Compound; System; Theory; Remark; Energy of an interstitial in bulk Si relative to the main interface site [eV]; Energy difference, interfacial interstitial minus principal interface site [eV]; ΔE vs. main interface site (Si site, NiSi2 atomic layer 1) [eV]; Energy of the interstitial configuration in the interior of the NiSi2 layer, measured from the primary interface site [eV]
interstitial Cl at the type-B NiSi2(111)/Si(111) interface; 1.95×10¹⁴ per cm²; HSE; "another sort of site lies lower; an idealized interface; the same calculation in r2SCAN failed its lab check"; 0.95; 0.00; -0.26; 3.49